Simulation summary

At the r2SCAN+rVV10 level, the 180° DW on (10-10) in wurtzite-type Al0.870Sc0.130N (IDB* (zigzag) domain wall, one random supercell of 216 sites, no configurational averaging) (remark: not checked against measurements) shows a domain wall formation energy per unit area of 210 mJ/m² and a mean E_b for domain wall motion by one step, wall kept flat of 504 mJ/m². At the LDA on r2SCAN+rVV10 geometries level, the 180° DW on (11-20) in wurtzite-type Al0.417Ga0.583N (armchair IDB, one randomly generated alloy supercell, N = 240 sites) (remark: not checked against measurements) shows a domain wall formation energy per unit area of 361 mJ/m² and a mean E_b for domain wall motion by one step, wall kept flat of 326 mJ/m². At the r2SCAN meta-GGA level, the 180° DW on (31-40) in wurtzite-type CuBr (IDB* wall with one kink per 3.5 unit cells, moving by kink propagation, +3% biaxial strain in the basal plane) (remark: not checked against measurements) shows a domain wall formation energy per unit area of 21.7 mJ/m², a ΔE‡ for a one-step displacement of the whole domain wall, per wall area of 18.9 mJ/m² and a polarization change across the domain wall of 52.9 μC cm⁻². At the LDA on r2SCAN+rVV10 geometries level, the 180° DW on (31-40) in wurtzite-type AlP (IDB* wall with one kink per 3.5 unit cells, moving by kink propagation, +3% biaxial strain in the basal plane) (remark: not checked against measurements) shows a domain wall formation energy per unit area of 184.5 mJ/m² and a ΔE‡ for a one-step displacement of the whole domain wall, per wall area of 96.6 mJ/m². According to HSE06 on r2SCAN+rVV10 geometries, the 180° DW on (11-20) in wurtzite-type CdSe (armchair inversion domain boundary, +3% biaxial strain perpendicular to the c axis) (remark: not checked against measurements) has a domain wall formation energy per unit area of 77.6 mJ/m² and a ΔE‡ for a one-step displacement of the whole domain wall, per wall area of 73.3 mJ/m². According to LDA on r2SCAN+rVV10 geometries, the 180° domain wall on (100) in polar orthorhombic (Pca21) Zr0.75Hf0.25O2 (with the tetragonal pattern kept and the polar layers in register, cations ordered with one Hf in each 12-atom cell) (remark: not checked against measurements; the cell's two walls differ) has a domain wall formation energy per unit area of 225.7 mJ/m² and a rigid-wall hopping barrier for one step, O staying in its cation tetrahedron of 100.8 mJ/m². According to DFT (PBEsol), the 180° domain wall on (110) in polar orthorhombic (Pca21) Hf0.5Zr0.5O2 (with the tetragonal pattern kept and the polar layers shifted by half a cell, cations ordered in planes that alternate along a) (remark: not checked against measurements) has a domain wall formation energy per unit area of 372.9 mJ/m², a rigid-wall hopping barrier for one step, O staying in its cation tetrahedron of 26.5 mJ/m² and a polarisation jump ΔP across the wall, oxygen not leaving its cation tetrahedron of 109.0 μC cm⁻². At the HSE06 on r2SCAN+rVV10 geometries level, the 180° domain wall on (11-20) in R3c Li0.841Na0.159NbO3 (the Y wall, one random arrangement of 220 sites) (remark: not checked against measurements) shows a domain wall formation energy per unit area of 174 mJ/m² and a mean E_b for domain wall motion by one step, wall kept flat of 30 mJ/m². According to r2SCAN on r2SCAN+rVV10 geometries, the 180° domain wall on (10-10) in wurtzite Al0.574Zn0.213Hf0.213N (the zigzag inversion boundary IDB*, one random arrangement of 216 sites) (remark: not checked against measurements) has a domain wall formation energy per unit area of 195 mJ/m² and a mean E_b for domain wall motion by one step, wall kept flat of 285 mJ/m². According to PBEsol on r2SCAN+rVV10 geometries, the 180° (010) wall between ferroelectric domains of Pca21 orthorhombic Hf0.375Zr0.625O2 (tetragonal pattern flipped at the wall, polar layers unshifted, local structure as in the Pbca phase, one random solid-solution snapshot, N = 168 sites) (remark: not checked against measurements) has a domain wall formation energy per unit area of -19 mJ/m² and a mean barrier for the wall to move one step, held flat (with oxygen staying in its cation tetrahedron) of 521 mJ/m². At the HSE06 on r2SCAN+rVV10 geometries level, the 180° domain wall on (31-40) in wurtzite MgS (an IDB* with a kink every 3½ cells, whose step moves those kinks, at -3% biaxial strain across the polar axis) (remark: not checked against measurements) shows a domain wall formation energy per unit area of 107.7 mJ/m² and a ΔE‡ for a one-step displacement of the whole domain wall, per wall area of 67.6 mJ/m². According to r2SCAN meta-GGA, the 180° domain wall on (010) in polar orthorhombic (Pca21) HfO2 (with the tetragonal pattern kept and the polar layers shifted by half a cell, strained across the polar axis by +3% along a and 0% along b) (remark: not checked against measurements) has a domain wall formation energy per unit area of 231.3 mJ/m², a rigid-wall hopping barrier for one step, O staying in its cation tetrahedron of 43.7 mJ/m² and a polarisation jump ΔP across the wall, oxygen not leaving its cation tetrahedron of 87.3 μC cm⁻². According to HSE06 on r2SCAN+rVV10 geometries, the 180° domain wall on (010) in polar orthorhombic (Pca21) ZrO2 (with the tetragonal pattern kept and the polar layers in register) (remark: not checked against measurements) has a domain wall formation energy per unit area of 284.4 mJ/m² and an activation energy for concerted one-step motion of the full wall with oxygen crossing the cation plane of 496.7 mJ/m². According to r2SCAN+rVV10, the 180° DW on (10-10) in wurtzite-type Al0.917Y0.083N (IDB* (zigzag) domain wall, one random supercell of 216 sites, no configurational averaging) (remark: not checked against measurements) has a domain wall formation energy per unit area of 185 mJ/m² and a mean E_b for domain wall motion by one step, wall kept flat of 530 mJ/m². At the r2SCAN meta-GGA level, the 180° DW on (21-30) in wurtzite-type GaN (kinked IDB*, kink spacing 2½ cells, migrating by kink motion) (remark: not checked against measurements) shows a domain wall formation energy per unit area of 366.6 mJ/m², a ΔE‡ for a one-step displacement of the whole domain wall, per wall area of 207.9 mJ/m² and a polarization change across the domain wall of 267.2 μC cm⁻². According to LDA on r2SCAN+rVV10 geometries, the 180° domain wall on (10-10) in wurtzite Al0.750Sc0.250N (the zigzag inversion boundary IDB*, one random arrangement of 216 sites) (remark: not checked against measurements) has a domain wall formation energy per unit area of 165 mJ/m² and a mean E_b for domain wall motion by one step, wall kept flat of 365 mJ/m². According to HSE06 on r2SCAN+rVV10 geometries, the 180° DW on (11-20) in wurtzite-type Al0.500Mg0.250Ti0.250N (armchair IDB, one randomly generated alloy supercell, N = 240 sites) (remark: not checked against measurements) has a domain wall formation energy per unit area of 200 mJ/m² and a mean E_b for domain wall motion by one step, wall kept flat of 155 mJ/m². At the LDA on r2SCAN+rVV10 geometries level, the 180° DW on (21-30) in wurtzite-type Al0.667Y0.333N (array of kinks spaced 2.5 cells apart on an IDB*, wall moves as the kinks move, one random distribution of the atoms over 216 sites) (remark: not checked against measurements) shows a domain wall formation energy per unit area of 211 mJ/m². At the DFT (PBEsol) level, the 180° DW on (11-20) in wurtzite-type GaP (armchair inversion domain boundary, +3% biaxial strain perpendicular to the c axis) (remark: not checked against measurements; sensitive to the k-mesh) shows a domain wall formation energy per unit area of 218.1 mJ/m². At the DFT (PBEsol) level, the 180° DW on (10-10) in wurtzite-type AgI (zigzag IDB*, +3% biaxial strain in the c-plane) (remark: not checked against measurements) shows a domain wall formation energy per unit area of 33.2 mJ/m², a ΔE‡ for a one-step displacement of the whole domain wall, per wall area of 49.8 mJ/m² and a polarization change across the domain wall of 39.2 μC cm⁻². At the r2SCAN+rVV10 level, the 180° domain wall on (11-20) in R3c LiTaO3 (Y wall, +1% biaxial strain perpendicular to the polar axis) (remark: not checked against measurements) shows a domain wall formation energy per unit area of 78.4 mJ/m², a ΔE‡ for a one-step displacement of the whole domain wall, per wall area of 21.3 mJ/m², a critical electric field for barrier-free rigid-wall translation at 0 K of 2.8 MV/cm, a polarization change across the domain wall of 116.9 μC cm⁻², a lattice expansion perpendicular to the wall plane of 0 pm and a largest Bloch-like polar displacement in the wall of 0.01 Å. At the r2SCAN meta-GGA level, the 180-degree domain wall lying in the (100) plane of tetragonal PbTiO3 (with a and b clamped to SrTiO3) (remark: not checked against measurements) shows a domain wall formation energy per unit area of 244.2 mJ/m², a ΔE‡ for a one-step displacement of the whole domain wall, per wall area of 203.1 mJ/m² and a polarization change across the domain wall of 207.1 μC cm⁻². At the DFT (PBEsol) level, the 180° DW on (10-10) in wurtzite-type SiC (zigzag IDB*, +4% biaxial strain in the c-plane) (remark: not checked against measurements) shows a domain wall formation energy per unit area of 380.9 mJ/m², a ΔE‡ for a one-step displacement of the whole domain wall, per wall area of 778.7 mJ/m² and a polarization change across the domain wall of 351.0 μC cm⁻². According to r2SCAN+rVV10, the 180° DW on (10-10) in wurtzite-type ZnS (zigzag IDB*, +2% biaxial strain in the c-plane) (remark: not checked against measurements) has a domain wall formation energy per unit area of 143.9 mJ/m², a ΔE‡ for a one-step displacement of the whole domain wall, per wall area of 216.9 mJ/m², a critical electric field for barrier-free rigid-wall translation at 0 K of 22 MV/cm and a polarization change across the domain wall of 122.0 μC cm⁻². According to PBEsol on r2SCAN+rVV10 geometries, the 180° DW on (11-20) in wurtzite-type Al0.167Sc0.417Ga0.417N (armchair IDB, one randomly generated alloy supercell, N = 240 sites) (remark: not checked against measurements) has a domain wall formation energy per unit area of 192 mJ/m² and a mean E_b for domain wall motion by one step, wall kept flat of 132 mJ/m². At the HSE06 on r2SCAN+rVV10 geometries level, the 180° DW on (21-30) in wurtzite-type Ga0.870Sc0.130N (array of kinks spaced 2.5 cells apart on an IDB*, wall moves as the kinks move, one random distribution of the atoms over 216 sites) (remark: not checked against measurements) shows a domain wall formation energy per unit area of 283 mJ/m². At the PBEsol on r2SCAN+rVV10 geometries level, the 180° DW on (10-10) in wurtzite-type Al0.333Ga0.667N (IDB* (zigzag) domain wall, one random supercell of 216 sites, no configurational averaging) (remark: not checked against measurements) shows a domain wall formation energy per unit area of 305 mJ/m² and a mean E_b for domain wall motion by one step, wall kept flat of 522 mJ/m². According to LDA on r2SCAN+rVV10 geometries, the 180° DW on (11-20) in wurtzite-type Al0.917Mg0.042Ti0.042N (armchair IDB, one randomly generated alloy supercell, N = 240 sites) (remark: not checked against measurements) has a domain wall formation energy per unit area of 286 mJ/m² and a mean E_b for domain wall motion by one step, wall kept flat of 275 mJ/m². According to HSE06 on r2SCAN+rVV10 geometries, the 180° DW on (11-20) in wurtzite-type ZnO (armchair inversion domain boundary, -1% biaxial strain perpendicular to the c axis) (remark: not checked against measurements) has a domain wall formation energy per unit area of 176.5 mJ/m² and a ΔE‡ for a one-step displacement of the whole domain wall, per wall area of 148.6 mJ/m². At the r2SCAN+rVV10 level, the 180° domain wall on (11-20) in wurtzite Al0.833Sc0.083B0.083N (the armchair inversion boundary, one random arrangement of 240 sites) (remark: not checked against measurements) shows a domain wall formation energy per unit area of 248 mJ/m² and a mean E_b for domain wall motion by one step, wall kept flat of 228 mJ/m². According to LDA on r2SCAN+rVV10 geometries, the 180° DW on (11-20) in wurtzite-type AlN (armchair inversion domain boundary, +4% biaxial strain perpendicular to the c axis) (remark: not checked against measurements) has a domain wall formation energy per unit area of 243.4 mJ/m² and a ΔE‡ for a one-step displacement of the whole domain wall, per wall area of 178.9 mJ/m². According to DFT (PBEsol), the 180° (110) wall between ferroelectric domains of Pca21 orthorhombic Hf0.75Zr0.25O2 (with the tetragonal pattern kept and the polar layers shifted by half a cell, cations ordered with one Zr in each 12-atom cell) (remark: not checked against measurements) has a domain wall formation energy per unit area of 396.2 mJ/m², a rigid-wall hopping barrier for one step, O staying in its cation tetrahedron of 32.6 mJ/m² and a polarisation jump ΔP across the wall, oxygen not leaving its cation tetrahedron of 108.8 μC cm⁻².